First-principles data

Within GGA-PBEsol, Ba2N2H (space group C2/c, #15) is found to have a heat of formation of -0.7 eV per atom. Within B1WC, zinc monoxide (space group P42/mnm, #136) is found to have a calculated band gap of 2.2 eV. When ZnO (wurtzite, P63mc) is measured, the band gap is 3.2 eV. Within r²SCAN, Li7TaO6 (space group R3) (+1.2% biaxial strain in the (0001) plane) is found to have a lattice parameter a of 5.582 Å, a unit-cell edge length c of 14.46 Å, a volumetric mass density of 4.157 g/cc, an average nearest-neighbor distance of 1.935 Å, a shortest Ta nearest-neighbour distance of 1.985 Å and a longest Ta–neighbour distance in the first coordination sphere of 2.034 Å. KC2S2 (space group I4/mmm, #139) was studied in optB88-vdW, where its bulk modulus B0 equals 14 GPa.